{"formula": "rhombohedral CaGe2HfS6", "sg": "R3, No. 146", "xc": "r2SCAN meta-GGA", "formation energy from the elements [eV per atom]": -1.15}
{"formula": "cubic GaPt7", "sg": "Fm-3m, No. 225", "xc": "r2SCAN meta-GGA", "average volume per atom [A^3/atom]": 15.1}
{"formula": "KTlAl2O4", "sg": "Pbca", "case": "temperature: 300", "xc": "Boltzmann equation in r2SCAN", "mean fractional phonon linewidth ⟨Γ/ω⟩ at room temperature from r²SCAN [%]": 6.9, "r2SCAN coherence fraction κ_C/(κ_P + κ_C) at room temperature [%]": 62}
{"formula": "rhombohedral Se2TbY", "sg": "R-3m, No. 166", "xc": "PBEsol with the coupling to phonons", "Sommerfeld coefficient [mJ/(mol K²)]": 7.88}
{"formula": "triclinic Nb2Se9", "sg": "P-1, No. 2", "xc": "r2SCAN+rVV10", "formation energy from the elements [eV per atom]": -0.59}
{"formula": "Mg2Zr3C2O3", "sg": "P3m1", "xc": "r2SCAN meta-GGA", "net spin moment [μB per atom]": 0.00}
{"formula": "Y2Sc2Te3Se2S2", "sg": "P-1", "case": "(011) surface", "xc": "r2SCAN meta-GGA", "ionisation energy [eV]": 5.64}
{"formula": "delafossite CuInO2", "xc": "perturbation theory (r2SCAN)", "optical dielectric constant (AMSET input)": 5.0}
{"formula": "orthorhombic Ag2AsO10PTi2(001) slab", "sg": "Pna21, No. 33", "xc": "r2SCAN+rVV10", "specific surface energy [J m⁻²]": 0.93}
{"formula": "tetragonal Bi2KTi6", "sg": "P4/mmm, No. 123", "xc": "r2SCAN meta-GGA", "remark": "the magnetic order is undecided", "net spin moment [μB per atom]": 0.12}
{"formula": "rhombohedral Al3GeY2", "sg": "R-3m, No. 166", "xc": "r2SCAN meta-GGA", "bulk elastic modulus [GPa]": 86}
{"formula": "Mg7Si8O22(O2)", "sg": "C2/m", "xc": "r2SCAN meta-GGA", "bulk elastic modulus [GPa]": 93}
{"formula": "rhombohedral B6Sc2W", "sg": "R-3m, No. 166", "case": "temperature: 600, bands: hse06, doping: 20", "xc": "Boltzmann transport with scattering in proportion to the density of states (r2SCAN's bands fitted to HSE06's, with spin-orbit coupling)", "Seebeck coefficient α with DOS-proportional scattering at an n-type carrier density of 10²⁰ cm⁻³ and 600 K [uV/K]": -31, "thermopower at p = 10²⁰ cm⁻³ and T = 600 K with a scattering rate proportional to the density of states [uV/K]": -34}
{"formula": "Be4B6O12S", "sg": "P63mc", "xc": "r2SCAN meta-GGA", "max. principal κ_L (300 K, BTE, r2SCAN) [W/(m K)]": 45.85}
{"formula": "trigonal Hf3Se5Te", "sg": "P31m, No. 157", "xc": "r2SCAN+D4", "net spin moment [μB per atom]": 0.00}
{"formula": "LaSc2O4", "sg": "Cmcm", "xc": "r2SCAN meta-GGA", "crystal density [g/cc]": 5.46, "cohesion energy [eV per atom]": 6.93, "density of states at the Fermi energy [per eV per atom]": 0.196}